Calculated properties

DFT-r2SCAN predicts that vanadium at the La position in hexagonal La2O3 (P-3m1) (lowest-energy configuration for each charge state) (remark: not checked against measurements) has a transition level above valence band (+2/+1) of 2.16 eV, a pressure coefficient of the transition level's height above the valence band (+2/+1) of -39 meV/GPa and a pressure coefficient of the transition level's depth below the conduction band (+2/+1) of 41 meV/GPa.

DFT-r2SCAN gives Be at the C position in 4H-SiC (C(k) site, total magnetization 1 μ_B (q = +3) and 0 μ_B (q = +2)) (remark: it has rearranged away from the named sites; this method missed its lab check) a transition level above valence band (+3/+2) of 0.47 eV and a transition level below conduction band (+3/+2) of 2.13 eV.

DD-RSH-CAM gives interstitial H in ZnTe (F-43m) (remark: spin-orbit coupling matters here, and is left out; this method missed its lab check) a transition level above valence band (+1/-1) of 1.24 eV and a transition level below conduction band (+1/-1) of 1.57 eV.

DFT-HSE06 predicts that interstitial Zn in alpha-Si3N4 (P31c) (remark: a lower state may be missing; the guest may have taken a host atom's site; the host's gap may be too narrow; this method missed its lab check) has a transition level above valence band (0/-3) of 5.41 eV and a transition level below conduction band (0/-3) of 0.73 eV.

r2SCAN with HSE06 band edges predicts that As at the N position in 2H-AlN (remark: an unsure finite-size correction; the host's gap may be too narrow) has a transition level above valence band (+3/+2) of 0.36 eV and a transition level below conduction band (+3/+2) of 5.23 eV.

r2SCAN with HSE06 band edges predicts that Pd at the Zr position in monoclinic ZrO2 (remark: less sure for a partly filled d or f shell; the host's gap may be too narrow) has a transition level above valence band (-2/-3) of 4.23 eV and a transition level below conduction band (-2/-3) of 0.97 eV.

G₀W₀@r2SCAN + r2SCAN relaxation energies gives S on C's site in B4C (Cm) (on the 2a site with 6 B neighbours at a mean 1.74 Å) (remark: the host's gap may be too narrow; not converged with the cell's size; not checked against measurements) a transition level above valence band (+2/0) of 1.86 eV, a transition level above valence band (0/-1) of 3.12 eV and a transition level above valence band (-1/-2) of 3.38 eV.

dielectric-dependent range-separated hybrid r2SCAN predicts that a single Bi atom adsorbed on a suspended 2H-MoTe2 monolayer (remark: such values missed their lab check) has a transition level above valence band (+1/0) of 0.51 eV, a transition level below conduction band (+1/0) of 1.39 eV and a transition level relative to the vacuum level (+1/0) of -4.89 eV.

DFT-HSE06 gives Si_W defect in a free-standing 2H-WSe2 monolayer (remark: such values missed their lab check) a transition level above valence band (0/-1) of 1.12 eV, a transition level below conduction band (0/-1) of 0.95 eV, a transition level relative to the vacuum level (0/-1) of -4.35 eV, a transition level above valence band (-1/-2) of 1.97 eV, a transition level below conduction band (-1/-2) of 0.10 eV and a transition level relative to the vacuum level (-1/-2) of -3.50 eV.

DD-RSH-CAM predicts that Ag at the Al position in InAl7N8 (Cm) (alloy with ordered site occupancy, 2a crystallographic site with 4 adjacent nitrogen atoms, 1.91 Å away on average) (remark: less sure for a partly filled d or f shell) has a transition level above valence band (-1/-2) of 2.69 eV and a transition level below conduction band (-1/-2) of 2.54 eV.

rev-vdW-DF2 predicts that Pd_Mo defect in a free-standing 2H-MoS2 monolayer (remark: such values missed their lab check) has a transition level above valence band (0/-1) of 1.21 eV, a transition level below conduction band (0/-1) of 0.52 eV, a transition level relative to the vacuum level (0/-1) of -4.95 eV, a transition level above valence band (-1/-2) of 2.29 eV, a transition level below conduction band (-1/-2) of -0.56 eV and a transition level relative to the vacuum level (-1/-2) of -3.87 eV.

DFT-HSE06 predicts that interstitial Ru in zinc-blende CdS (F-43m) (remark: a lower state may be missing; less sure for a partly filled d or f shell; a charge may not be stable; this method missed its lab check) has a transition level above valence band (+3/+2) of 0.08 eV and a transition level below conduction band (+3/+2) of 2.03 eV.